Relaxed structures from a DFT study of Mg on Ga's site at the Ga core of the Frank partial of vacancy type in GaAs (F-43m)

They can include metastable forms and reference structures, such as a clean host or a free molecule. Learned potentials proposed many of the starting structures, and made any amorphous part.

The defect in the dipole's cell (As308Ga307Mg, charge -1), relaxed in r2SCAN:
616
Lattice="21.3215 -21.2769 -1.8854 20.0624 21.2769 1.9412 0 0 16.0337" pbc="T T T"
As 23.968 -11.874 0.05
Ga 26.287 -11.037 0.028
As 26.294 -8.58 0.033
Ga 28.541 -7.606 0.009
As 33.071 -7.452 0.034
Ga 7.865 -6.636 0.043
Ga 35.284 -6.275 0.043
As 28.515 -5.201 0.023
Ga 24.011 -4.539 0.042
As 7.916 -4.167 0.032
Ga 30.556 -3.862 0.042
As 35.302 -3.764 0.034
Ga 10.279 -3.614 -0.032
Ga 3.355 -2.954 0.03
Ga 37.651 -2.861 0.049
As 24.106 -2.107 0.038
Ga 29.547 -1.682 -0.047
Ga 26.376 -1.228 0.04
As 3.503 -0.469 0.042
As 37.75 -0.365 0.031
As 19.102 -18.348 0.091
Ga 21.485 -17.582 0.094
As 21.58 -15.119 0.072
Ga 23.935 -14.337 0.06
Ga 16.951 -14.089 0.077
As 17.007 -11.625 0.07
Ga 19.35 -10.943 0.065
Ga 12.428 -10.402 0.077
As 19.382 -8.494 0.062
As 12.445 -7.945 0.089
Ga 21.703 -7.75 0.052
Ga 14.814 -7.389 0.059
As 21.71 -5.306 0.053
As 14.847 -4.957 0.061
Ga 17.193 -4.327 0.067
As 17.246 -1.909 0.089
Ga 19.56 -1.173 0.069
Ga 12.703 -0.593 0.095
Ga 14.954 2.117 0.217
As 12.599 1.739 0.871
Ga 9.472 7.574 1.786
As 7.359 6.188 1.938
As 14.094 7.654 1.924
As 9.534 10.031 1.876
As 16.31 11.021 1.949
Ga 11.687 11.34 1.913
Ga 27.458 -14.285 2.035
As 27.475 -11.783 2.04
Ga 29.689 -10.613 2.014
As 29.768 -8.151 2.031
Ga 25.152 -7.764 2.04
Ga 31.898 -6.753 2.04
As 25.153 -5.315 2.042
Ga 27.411 -4.377 2.026
As 31.911 -4.249 2.04
As 4.507 -3.833 2.032
Ga 6.895 -3.163 2.034
Ga 34.138 -2.944 2.048
As 27.746 -1.955 2.03
Ga 22.999 -1.251 2.048
As 7.176 -0.649 2.023
As 34.201 -0.406 2.043
Ga 4.816 0.32 2.021
Mg 31.958 0.946 2.03
As 22.995 1.178 2.044
Ga 25.308 1.951 2.032
As 4.968 2.822 2.01
As 32.148 3.537 2.02
Ga 7.374 3.612 2.017
Ga 34.512 4.058 2.023
As 25.308 4.359 2.023
As 18.539 4.522 2.043
Ga 27.66 4.912 2.019
Ga 20.829 5.301 2.026
As 34.666 6.54 2.012
As 27.727 7.353 2.005
As 20.848 7.74 1.992
Ga 30.103 7.871 2.007
Ga 23.164 8.477 1.996
Ga 16.34 8.581 1.962
As 30.121 10.329 1.999
As 23.19 10.922 1.982
Ga 25.529 11.605 1.989
Ga 18.615 11.863 1.963
As 25.563 14.054 1.978
As 18.641 14.318 1.954
Ga 20.979 15.103 1.965
As 21.049 17.563 1.958
As 22.678 -18.406 2.102
Ga 17.92 -17.501 2.092
As 25.117 -15.145 2.067
As 18.06 -15.017 2.079
Ga 20.418 -14.281 2.078
As 20.478 -11.815 2.068
As 13.546 -11.331 2.072
Ga 22.813 -11.044 2.056
Ga 15.898 -10.714 2.074
As 22.842 -8.586 2.053
As 15.923 -8.263 2.074
As 8.958 -7.561 2.055
Ga 18.27 -7.621 2.067
Ga 11.308 -6.961 2.064
As 18.295 -5.184 2.071
As 11.324 -4.477 2.07
Ga 20.609 -4.452 2.06
Ga 13.733 -4.113 2.066
As 20.69 -2.016 2.062
As 13.707 -1.718 2.075
Ga 16.084 -1.075 2.081
Ga 38.959 0.446 2.052
As 16.256 1.316 2.092
Ga 18.523 2.093 2.062
Ga 13.995 5.262 2.127
As 11.57 4.747 2.536
As 12.744 1.5 3.385
As 10.849 6.885 3.662
Ga 12.898 8.281 3.905
As 12.893 10.712 3.923
As 15.153 14.243 3.943
As 17.51 17.593 3.948
As 19.98 20.875 3.949
Ga 26.275 -11.036 4.045
As 26.285 -8.578 4.046
As 12.448 -7.934 4.045
Ga 28.517 -7.574 4.026
As 33.076 -7.465 4.04
As 28.502 -5.179 4.037
Ga 24.013 -4.543 4.048
Ga 30.555 -3.86 4.034
Ga 3.356 -2.958 4.029
Ga 26.378 -1.235 4.026
As 3.508 -0.474 4.001
Ga 1.168 0.396 3.997
Ga 35.396 0.474 4.027
Ga 21.863 2.016 4.047
Ga 15.04 2.112 4.027
As 8.554 2.617 4.045
As 35.607 3.03 4.017
Ga 3.746 3.654 3.996
As 28.745 4.106 4.047
As 21.918 4.451 4.036
Ga 31.134 4.504 4.017
Ga 24.227 5.188 4.042
Ga 17.433 5.345 4.045
As 31.201 6.961 4.027
Ga 33.571 7.483 4.017
As 24.275 7.62 4.001
As 17.441 7.777 3.986
Ga 26.616 8.273 3.985
Ga 19.738 8.584 3.997
As 26.642 10.71 3.986
As 19.751 11.032 3.975
Ga 29.015 11.255 4
Ga 15.135 11.769 3.952
Ga 22.077 11.796 3.983
As 22.122 14.253 3.972
Ga 24.475 14.971 3.983
Ga 17.47 15.125 3.956
Ga 19.875 18.398 3.957
As 19.105 -18.346 4.101
Ga 21.488 -17.585 4.107
As 21.579 -15.12 4.085
Ga 23.933 -14.341 4.075
Ga 16.935 -14.114 4.079
As 23.961 -11.876 4.063
As 16.998 -11.645 4.074
Ga 19.343 -10.953 4.072
Ga 12.435 -10.389 4.06
As 19.379 -8.502 4.069
Ga 21.702 -7.756 4.059
Ga 14.812 -7.369 4.084
Ga 7.858 -6.632 4.059
Ga 35.285 -6.277 4.065
As 21.712 -5.311 4.061
As 14.838 -4.931 4.094
Ga 17.189 -4.324 4.076
As 7.901 -4.159 4.063
As 35.302 -3.764 4.066
Ga 37.651 -2.859 4.069
As 24.107 -2.11 4.054
As 17.246 -1.905 4.066
Ga 29.544 -1.681 4.099
Ga 19.56 -1.167 4.055
Ga 12.708 -0.785 4.134
As 37.748 -0.364 4.072
Ga 8.248 0.116 4.147
As 30.484 0.494 4.071
As 26.395 1.148 4.055
As 19.562 1.264 4.09
As 15.171 4.504 4.087
Ga 10.269 -3.639 4.176
Ga 11.027 3.094 4.251
As 10.353 -1.22 4.815
Ga 28.605 1.816 4.839
Ga 9.558 7.333 5.786
As 9.599 9.881 5.831
As 7.347 6.151 5.901
As 13.995 7.524 5.938
Ga 11.687 11.318 5.924
Ga 27.492 -14.307 6.048
As 27.489 -11.801 6.036
Ga 29.718 -10.661 5.957
As 29.777 -8.185 6.002
Ga 31.897 -6.774 6.037
Ga 27.407 -4.385 6.049
As 31.891 -4.267 6.042
As 4.471 -3.848 6.042
As 34.114 -0.338 6.041
Ga 4.668 0.341 6.031
Ga 31.883 0.851 6.042
Ga 25.216 1.91 6.04
As 4.951 2.824 6
As 32.14 3.406 6.02
Ga 7.374 3.604 6.018
Ga 34.515 4 6.025
As 25.345 4.341 6.029
Ga 27.679 5.06 6.017
Ga 20.811 5.29 6.04
As 34.642 6.498 6.021
As 27.71 7.461 6.012
As 20.859 7.733 5.997
Ga 30.104 7.897 6.019
Ga 16.252 8.513 5.98
Ga 23.172 8.48 6.001
As 30.128 10.349 6.011
As 23.19 10.922 5.989
As 16.286 10.975 5.962
Ga 25.534 11.587 5.995
Ga 18.594 11.84 5.975
As 25.562 14.041 5.989
As 18.631 14.302 5.964
Ga 20.972 15.095 5.972
As 21.047 17.558 5.963
As 22.691 -18.406 6.115
Ga 17.928 -17.498 6.101
As 25.135 -15.146 6.075
As 18.054 -15.015 6.089
Ga 20.412 -14.28 6.086
As 20.473 -11.816 6.077
As 13.534 -11.319 6.076
Ga 22.807 -11.044 6.067
Ga 15.894 -10.733 6.078
As 22.838 -8.586 6.064
As 15.922 -8.287 6.076
Ga 25.147 -7.763 6.051
As 8.971 -7.567 6.062
Ga 18.266 -7.629 6.074
Ga 11.357 -7.09 6.077
As 25.148 -5.316 6.054
As 18.289 -5.194 6.076
As 11.41 -4.661 6.084
Ga 20.603 -4.461 6.065
Ga 13.745 -4.01 6.1
Ga 6.837 -3.163 6.064
Ga 34.075 -2.945 6.052
As 20.658 -2.027 6.067
As 27.716 -1.96 6.063
As 13.855 -1.565 6.141
Ga 22.971 -1.26 6.053
Ga 16.204 -1.033 6.086
As 6.926 -0.633 6.084
Ga 38.98 0.447 6.069
As 22.936 1.167 6.052
As 16.054 1.369 6.133
Ga 18.387 2.108 6.077
As 18.509 4.534 6.069
Ga 13.898 5.076 6.073
As 12.108 3.432 6.385
As 10.383 -1.184 7.341
Ga 28.589 1.844 7.299
As 10.705 6.865 7.842
Ga 12.832 8.203 7.935
As 12.876 10.663 7.934
Ga 26.287 -11.038 8.045
As 26.293 -8.582 8.049
Ga 28.543 -7.614 8.024
As 33.072 -7.454 8.048
As 28.517 -5.207 8.04
As 7.916 -4.165 8.048
Ga 30.559 -3.872 8.047
Ga 10.28 -3.614 7.985
Ga 3.357 -2.955 8.048
Ga 26.352 -1.226 8.046
Ga 8.337 0.212 7.963
Ga 1.169 0.397 8.04
As 26.378 1.154 8.044
As 8.585 2.826 8.045
As 35.611 3.036 8.036
Ga 3.766 3.654 8.005
As 28.732 4.139 8.019
As 21.922 4.45 8.039
Ga 31.126 4.476 8.009
Ga 24.228 5.19 8.014
As 31.206 6.939 8.017
Ga 33.568 7.487 8.02
As 24.27 7.622 8.012
As 17.449 7.777 7.981
Ga 26.609 8.277 8.03
Ga 19.744 8.581 7.991
As 26.637 10.711 8.011
As 19.752 11.028 7.981
Ga 29.009 11.255 8.012
Ga 15.116 11.75 7.96
Ga 22.076 11.791 7.99
As 15.151 14.231 7.958
As 22.113 14.246 7.98
Ga 24.461 14.96 7.987
Ga 17.469 15.121 7.966
As 17.516 17.592 7.961
Ga 19.885 18.4 7.968
As 20.012 20.877 7.963
As 19.102 -18.347 8.108
Ga 21.487 -17.582 8.11
As 21.579 -15.118 8.089
Ga 23.935 -14.337 8.076
Ga 16.939 -14.108 8.094
As 23.967 -11.874 8.066
As 16.997 -11.64 8.087
Ga 19.342 -10.952 8.081
Ga 12.429 -10.406 8.094
As 19.377 -8.501 8.079
As 12.444 -7.949 8.106
Ga 21.699 -7.756 8.069
Ga 14.813 -7.391 8.075
Ga 7.865 -6.634 8.06
Ga 35.278 -6.263 8.068
As 21.706 -5.311 8.07
As 14.846 -4.959 8.077
Ga 24.007 -4.544 8.058
Ga 17.191 -4.329 8.083
As 35.284 -3.738 8.065
Ga 37.642 -2.854 8.072
As 24.09 -2.11 8.059
As 17.242 -1.91 8.104
Ga 29.535 -1.692 8.051
Ga 19.556 -1.174 8.083
Ga 12.704 -0.593 8.111
As 3.505 -0.47 8.062
As 37.712 -0.359 8.065
As 30.511 0.51 8.061
Ga 35.351 0.502 8.053
As 19.56 1.257 8.052
Ga 21.856 2.016 8.054
As 15.112 4.52 8.117
Ga 17.389 5.347 8.079
Ga 14.954 2.117 8.232
Ga 10.73 4.359 8.159
As 12.599 1.739 8.886
Ga 9.473 7.572 9.802
As 14.094 7.654 9.94
As 9.535 10.03 9.891
Ga 11.688 11.336 9.929
Ga 29.689 -10.621 10.031
As 29.765 -8.161 10.047
Ga 27.412 -4.391 10.043
As 4.51 -3.834 10.049
As 27.717 -1.96 10.046
As 7.179 -0.649 10.04
Ga 4.821 0.32 10.038
Ga 31.866 0.993 10.047
Ga 25.275 1.955 10.049
As 4.969 2.822 10.027
As 32.152 3.477 10.038
Ga 7.375 3.612 10.034
Ga 34.537 4.021 10.04
As 25.299 4.363 10.039
Ga 27.644 4.941 10.036
Ga 20.827 5.301 10.042
As 7.359 6.187 9.955
As 34.646 6.512 10.029
As 27.72 7.373 10.021
As 20.847 7.74 10.009
Ga 30.103 7.863 10.024
Ga 23.161 8.479 10.013
Ga 16.341 8.579 9.981
As 30.122 10.323 10.015
As 23.189 10.923 9.998
As 16.312 11.019 9.969
Ga 25.528 11.607 10.005
Ga 18.617 11.861 9.982
As 25.563 14.055 9.994
As 18.643 14.317 9.974
Ga 20.981 15.102 9.984
As 21.051 17.562 9.978
As 22.679 -18.407 10.119
Ga 17.93 -17.499 10.112
As 25.117 -15.146 10.083
As 18.057 -15.017 10.099
Ga 20.416 -14.281 10.095
Ga 27.458 -14.287 10.051
As 20.476 -11.817 10.085
As 27.474 -11.786 10.056
As 13.544 -11.34 10.088
Ga 22.812 -11.046 10.073
Ga 15.895 -10.72 10.091
As 22.84 -8.588 10.07
As 15.92 -8.268 10.091
Ga 25.151 -7.767 10.056
As 8.958 -7.56 10.07
Ga 18.267 -7.625 10.084
Ga 11.308 -6.962 10.08
Ga 31.898 -6.778 10.057
As 25.15 -5.317 10.058
As 18.292 -5.188 10.088
As 11.324 -4.477 10.086
Ga 20.606 -4.455 10.076
As 31.889 -4.271 10.057
Ga 13.732 -4.113 10.083
Ga 6.897 -3.162 10.051
Ga 34.059 -2.936 10.064
As 20.679 -2.019 10.078
As 13.706 -1.718 10.091
Ga 22.983 -1.249 10.064
Ga 16.083 -1.076 10.097
As 34.064 -0.31 10.058
Ga 38.947 0.449 10.068
As 22.97 1.179 10.061
As 16.253 1.315 10.108
Ga 18.52 2.092 10.078
As 18.538 4.522 10.06
Ga 13.995 5.261 10.143
As 11.57 4.747 10.552
As 12.744 1.5 11.402
As 10.85 6.885 11.679
Ga 12.898 8.279 11.922
As 12.893 10.711 11.94
Ga 28.519 -7.581 12.044
Ga 3.358 -2.958 12.044
Ga 29.534 -1.69 12.035
As 3.51 -0.474 12.014
Ga 1.171 0.396 12.008
As 30.513 0.51 12.033
Ga 15.04 2.111 12.045
Ga 3.747 3.654 12.012
As 31.206 6.938 12.034
Ga 33.571 7.473 12.04
As 24.272 7.623 12.018
As 17.442 7.774 12.004
Ga 26.611 8.28 12.007
Ga 19.738 8.582 12.015
As 26.641 10.715 12.004
As 19.753 11.03 11.992
Ga 29.015 11.257 12.014
Ga 15.134 11.769 11.969
Ga 22.078 11.794 12.001
As 15.152 14.246 11.96
As 22.124 14.251 11.99
Ga 24.476 14.97 12
Ga 17.47 15.126 11.973
As 17.507 17.595 11.965
Ga 19.874 18.398 11.974
As 19.971 20.876 11.966
As 19.105 -18.346 12.12
Ga 21.488 -17.585 12.123
As 21.579 -15.121 12.101
Ga 23.933 -14.341 12.091
Ga 16.935 -14.114 12.102
As 23.961 -11.876 12.08
As 16.997 -11.646 12.092
Ga 19.343 -10.953 12.089
Ga 26.275 -11.038 12.061
Ga 12.435 -10.39 12.076
As 26.285 -8.579 12.063
As 19.378 -8.502 12.086
As 12.447 -7.934 12.061
Ga 21.701 -7.757 12.076
As 33.077 -7.467 12.059
Ga 14.812 -7.369 12.101
Ga 7.859 -6.633 12.076
Ga 35.279 -6.264 12.074
As 21.71 -5.312 12.077
As 28.504 -5.185 12.053
As 14.837 -4.932 12.11
Ga 24.012 -4.546 12.065
Ga 17.188 -4.325 12.093
As 7.901 -4.16 12.08
Ga 30.557 -3.869 12.062
As 35.284 -3.739 12.068
Ga 37.641 -2.853 12.079
As 24.092 -2.112 12.066
As 17.243 -1.906 12.084
Ga 19.556 -1.167 12.074
Ga 26.355 -1.231 12.054
As 37.71 -0.357 12.072
Ga 35.35 0.504 12.063
As 26.377 1.15 12.052
As 19.554 1.263 12.109
Ga 21.852 2.018 12.068
As 8.554 2.617 12.062
As 35.612 3.039 12.052
As 28.732 4.133 12.053
As 15.171 4.504 12.104
As 21.915 4.452 12.054
Ga 31.125 4.474 12.063
Ga 24.223 5.192 12.061
Ga 17.434 5.343 12.063
Ga 10.269 -3.639 12.193
Ga 12.708 -0.785 12.151
Ga 8.25 0.115 12.165
Ga 11.028 3.094 12.267
As 10.353 -1.22 12.833
Ga 28.588 1.842 12.79
Ga 9.558 7.331 13.804
As 9.599 9.879 13.849
As 7.347 6.15 13.918
Ga 11.688 11.314 13.942
Ga 29.718 -10.661 13.975
As 29.777 -8.185 14.022
As 27.716 -1.96 14.044
Ga 4.668 0.341 14.046
As 4.951 2.824 14.016
Ga 7.374 3.604 14.035
As 25.345 4.341 14.044
Ga 27.679 5.061 14.049
As 34.642 6.498 14.047
As 13.994 7.523 13.956
As 27.709 7.461 14.028
As 20.86 7.732 14.016
Ga 30.104 7.897 14.028
Ga 16.252 8.511 13.996
Ga 23.172 8.479 14.022
As 30.128 10.349 14.02
As 23.191 10.921 14.007
As 16.287 10.972 13.976
Ga 25.534 11.586 14.015
Ga 18.595 11.839 13.991
As 25.563 14.04 14.008
As 18.633 14.301 13.979
Ga 20.973 15.094 13.988
As 21.05 17.556 13.977
As 22.69 -18.406 14.131
Ga 17.917 -17.5 14.121
As 25.135 -15.146 14.092
As 18.056 -15.015 14.108
Ga 20.413 -14.28 14.102
Ga 27.491 -14.307 14.065
As 20.475 -11.815 14.094
As 27.489 -11.801 14.053
As 13.536 -11.311 14.093
Ga 22.808 -11.043 14.084
Ga 15.896 -10.727 14.096
As 22.839 -8.586 14.081
As 15.924 -8.282 14.093
Ga 25.148 -7.763 14.068
As 8.972 -7.568 14.078
Ga 18.268 -7.626 14.091
Ga 11.357 -7.09 14.094
Ga 31.897 -6.774 14.055
As 25.148 -5.315 14.07
As 18.29 -5.192 14.093
As 11.41 -4.661 14.1
Ga 20.604 -4.459 14.082
Ga 27.407 -4.385 14.06
As 31.891 -4.267 14.066
Ga 13.745 -4.01 14.117
As 4.472 -3.848 14.058
Ga 6.837 -3.164 14.081
Ga 34.075 -2.945 14.074
As 20.659 -2.025 14.085
Ga 22.972 -1.26 14.074
Ga 16.204 -1.033 14.105
As 6.926 -0.633 14.1
As 34.114 -0.337 14.075
Ga 38.98 0.447 14.068
Ga 31.883 0.852 14.055
As 22.936 1.167 14.066
Ga 25.216 1.91 14.055
Ga 18.387 2.108 14.099
As 32.14 3.406 14.056
Ga 34.515 4 14.061
As 18.509 4.533 14.088
Ga 13.898 5.075 14.09
Ga 20.811 5.29 14.06
As 13.855 -1.565 14.159
As 16.054 1.369 14.152
As 12.107 3.433 14.402
Ga 28.605 1.819 15.25
As 10.383 -1.184 15.359
As 10.704 6.864 15.86
Ga 8.335 0.212 15.98
As 30.482 0.496 16.023
As 26.396 1.154 16.041
Ga 3.766 3.654 16.022
As 28.745 4.113 16.024
Ga 24.233 5.187 16.033
As 31.201 6.963 16.025
Ga 33.567 7.497 16.043
As 24.273 7.619 16.03
As 17.449 7.777 15.998
Ga 12.831 8.203 15.953
Ga 19.744 8.581 16.009
As 12.875 10.663 15.953
As 26.639 10.706 16.03
As 19.752 11.028 15.997
Ga 29.01 11.252 16.027
Ga 15.115 11.75 15.97
Ga 22.076 11.791 16.007
As 15.15 14.231 15.962
As 22.114 14.246 15.997
Ga 24.462 14.96 16.005
Ga 17.469 15.122 15.978
As 17.516 17.592 15.967
Ga 19.885 18.4 15.979
As 20.012 20.877 15.966
Ga 1.166 0.398 16.051
Ga 35.396 0.472 16.09
As 19.568 1.258 16.071
Ga 21.867 2.014 16.075
As 8.585 2.825 16.062
As 35.607 3.027 16.07
As 21.926 4.448 16.058
As 15.112 4.521 16.134
Ga 31.135 4.507 16.055
Ga 17.389 5.347 16.096
Ga 26.614 8.27 16.053
Ga 10.73 4.359 16.177
